Computed values

1. free-standing rutile (P42/mnm) TiO$_{2}$(110) slab with 3 cation layers, bare surfaces: r2SCAN+rVV10 (remark: not checked against measurements; these methods wrongly put other TiO2 phases below rutile) energy relative to bulk rutile (P42/mnm) 465.8 meV per cation